Computed values

Compound; Symmetry; System; Method; Remark; Result; experiment
Pd-Au-In compound Pd2AuIn2; -; (100)-oriented film, around 11 Å in thickness, indices relative to the ordered structure's axes; TM; -; density of states within about 0.2 eV of the Fermi level 0.368 states/eV per atom; -
Mn-Fe-Ni compound MnFe2Ni3; P4/nmm, tetragonal; -; SevenNet-0 (machine-learned potential); -; "shear modulus (Hill average) 46.83 GPa; Young's modulus (Hill average) 124.0 GPa; elastic constant C11 139.7 GPa; elastic constant C12 81.95 GPa; elastic constant C13 119.4 GPa; elastic constant C33 207.3 GPa"; -
ordered Hg0.5Zn0.5S (010); Pna2_1, orthorhombic; film thickness 15.9 Å; Stillinger-Weber (force field); -; surface energy 0.90 J/m2; -
FeCoNi4; Pmm2; neutral H interstitial, 36-atom cell; DFT-r2SCAN; -; largest shift of a host atom 0.076 Å; -
pyrochlore lanthanum stannate; -; lutetium atom occupying a lanthanum lattice site, 1 out of 8; CAM-B3LYP; -; "computed widest gap near the Fermi level 7.507 eV; computed gap between filled and empty levels 7.507 eV"; undoped La2Sn2O7 (cubic, Fd-3m): optical gap = 3.93 eV (hydrothermal powder, 13 nm crystallites, from absorption edge, UV-vis diffuse reflectance)
AgGaP2Se6; P-31c, trigonal; freestanding sheet, 1-layer-thick film; SCAN; -; electron affinity 4.33 eV; -
IrIn2O6; P42/mnm; -; MACE-MPA-0 (machine-learned potential); -; energy of formation -1.27 eV/atom; -
NiSiO3; C2/c; (001) surface, 9.7 Å film; BEEF-vdW; doubtful: the cells may differ in a second way, such as a distortion that only some of them made, so their differences needn't come from the stated change; electron affinity 6.01 eV; -
lanthanum yttriate (LaYO3); R-3, rhombohedral; (10-11) surface, film thickness 9.8 Å; SG4; doubtful: it includes the strain energy of another functional's geometry; surface energy 1.19 J/m2; -
Ti4AlC3 (titanium aluminum carbide); P6_3/mmc, hexagonal; hafnium atom occupying a titanium lattice site (3-fold site), 4.17% Hf substitution; DFT-HSE06; -; density of states within about 0.4 eV of the Fermi level 0.203 states/eV per atom; -
W-Mo compound W2Mo; C2/m, monoclinic; -; DFT-r2SCAN; -; density of states within about 0.4 eV of the Fermi level 0.458 states/eV per atom; -
AgCu9; P4/mmm; (110) surface, 5.5 Å film; DFT (LDA); doubtful; density of states within about 0.2 eV of the Fermi level 0.304 states/eV per atom; -